| Compound | Space group | Theory | Result |
|---|---|---|---|
| MgCd2Zn2O5 | Imm2 | r²SCAN | hole effective mass mh* harmonically averaged over directions 0.627 mₑ; G_Hill 27.94 GPa; Young's modulus (Voigt–Reuss–Hill average) 78.08 GPa; νH 0.397; longitudinal sound speed in the polycrystalline material 5.366 km/s |
| LiThNTe | R-3m | WC | hole effective mass mh* harmonically averaged over directions 0.607 mₑ |